{"formula": "Ge at the Σ5 (310)[001] symmetric tilt grain boundary in fcc Cu", "case": "substituting on the most compressed Cu site, one solute atom per 0.81 nm²", "xc": "r2SCAN", "remark": "this method missed its lab check", "segregation energy from a substitutional site in bulk Cu (negative if bound) [eV]": -0.37}
{"formula": "Ti at the coincidence interface of Cu(001) with TiN(001)", "case": "one solute atom per 0.83 nm², matched at 13:9 surface cells, rotated by 33.7°, TiN strained by 1.5% and 1.5%", "xc": "RPBE", "remark": "not checked against measurements; an idealized interface, with no sites tried inside the TiN", "segregation energy from a substitutional site in bulk Cu (negative if bound) (most stable site) [eV]": -1.17}
{"formula": "Mn at the coincidence interface of Cu(111) with Al-terminated wurtzite AlN(0001)", "case": "one solute atom per 0.72 nm², matched at 13:9 surface cells, rotated by 13.9°, AlN strained by -2.2% and -2.2%", "xc": "PBEsol", "remark": "not checked against measurements; an idealized interface, with no sites tried inside the AlN", "segregation energy from a substitutional site in bulk Cu (negative if bound) (most stable site) [eV]": -0.06}
{"formula": "sulfur at the coincidence interface of copper (111) with silicon-terminated 3C-SiC(111)", "case": "substituting on the most compressed Cu site, one solute atom per 0.72 nm², matched at 13:9 surface cells, rotated by 13.9°, SiC strained by -1.4% and -1.4%", "xc": "r2SCAN", "remark": "not checked against measurements; an idealized interface, with no sites tried inside the SiC", "segregation energy from a substitutional site in bulk Cu (negative if bound) [eV]": -0.11}
{"formula": "In at the coincidence interface of Cu(111) with Ta-terminated rock-salt TaN(111)", "case": "substituting on the most compressed Cu site, one solute atom per 0.72 nm², matched at 13:9 surface cells, rotated by 13.9°, TaN strained by -2.3% and -2.3%", "xc": "r2SCAN", "remark": "not checked against measurements; an idealized interface, with no sites tried inside the TaN; the partner has distorted", "segregation energy from a substitutional site in bulk Cu (negative if bound) [eV]": 0.76}
{"formula": "Co at the coincidence interface of Cu(111) with bcc Ta(110)", "case": "substituting on the most compressed Cu site, one solute atom per 0.78 nm², matched at 14:10 surface cells, rotated by 10.2°, Ta strained by 3.1% and -2.7%", "xc": "r2SCAN", "remark": "not checked against measurements; an idealized interface, with no sites tried inside the Ta", "segregation energy from a substitutional site in bulk Cu (negative if bound) [eV]": 0.01}
{"formula": "Ru impurity at the coincidence interface of (111)-oriented Cu and (0001)-oriented Ti", "case": "substituting on the most compressed Cu site, one solute atom per 0.66 nm², matched at 4:3 surface cells, rotated by 30°, Ti strained by -0.6% and -0.6%", "xc": "r2SCAN", "remark": "not checked against measurements; an idealized interface, with no sites tried inside the Ti", "segregation energy from a substitutional site in bulk Cu (negative if bound) [eV]": -0.01}
{"formula": "Ge at the Cu/β-Si3N4 coincidence phase boundary, (111) plane of Cu against (0001) plane of β-Si3N4", "case": "substituting on the most open Cu site, one solute atom per 0.50 nm², matched at 9:1 surface cells, rotated by 0°, Si3N4 strained by -0.3% and -0.3%", "xc": "r2SCAN", "remark": "not checked against measurements; an idealized interface, with no sites tried inside the Si3N4", "segregation energy from a substitutional site in bulk Cu (negative if bound) [eV]": -0.30}
{"formula": "Sn at the coincidence interface of Cu(111) with O-terminated α-Al2O3(0001)", "case": "substituting on the most open Cu site, one solute atom per 0.72 nm², matched at 13:4 surface cells, rotated by 13.9°, Al2O3 strained by -4.2% and -4.2%", "xc": "r2SCAN", "remark": "not checked against measurements; an idealized interface, with no sites tried inside the Al2O3; the host has moments that may be an artifact", "segregation energy from a substitutional site in bulk Cu (negative if bound) [eV]": -0.20}